DFT results

| formula | space group | method | result |
|---|---|---|---|
| La₃RhO₆ | R-3 | G₀W₀@r2SCAN | calculated excess of the least direct gap over the band gap by G0W0, before the exciton 0.04 eV |
| CuTaF₆ | R-3 | HSE06 | calculated band gap 2.72 eV |
| Sc₃Ni₂Ga₉ | Immm | r2SCAN | volume 16.0 Å³ per atom |
| Y₈CN₃ | R-3m | r2SCAN | net moment 0.00 μB per atom |